orthorhombic barium bismuth antimonide (Ba5Bi2Sb) (space group #55) was studied in r2SCAN+rVV10, where its magnetisation equals 0.031 T and its spin polarisation at Fermi level equals 27 %.
Within r2SCAN, Nd3Cu4Sn4 (space group Immm) is found to have a mean interband ε2 from 800 to 2500 nm of 22.
cubic Fr3N4H12F3 (space group #220) was studied in r2SCAN, where its nearest neighbours (N–H) equals 1.02 Å, its nearest neighbours (H–F) equals 1.96 Å and its nearest neighbours (Fr–F) equals 3.20 Å.
Within r2SCAN, hexagonal Mg-Ir-Pt-Sn compound Mg4IrPtSn2 (space group #187) is found to have a colour CIELAB (L*) of 74, a colour CIELAB (a*) of 3, a colour CIELAB (b*) of 3 and a colour CIELAB (C*) of 4.
Within r2SCAN, tetragonal Pt4SeS3 (space group #115) is found to have a volume of 19 Å³ per atom.
Within r2SCAN, monoclinic sodium vanadium fluoride (NaVF6) (space group #12) is found to have an electron mass (normal to the ab plane) of 20 m_e, an electron mass (along b) of 21 m_e and an electron mass (along a) of 24 m_e.
orthorhombic MgOHF (space group #62) was studied in r2SCAN, where its hole mass (along b) equals 0.86 m_e and its hole mass (along c) equals 4.7 m_e.
tetragonal francium plutonium oxide (Fr2PuO5) (space group #123) was studied in r2SCAN+U, where its states at the Fermi level equals 0.48 per eV per atom.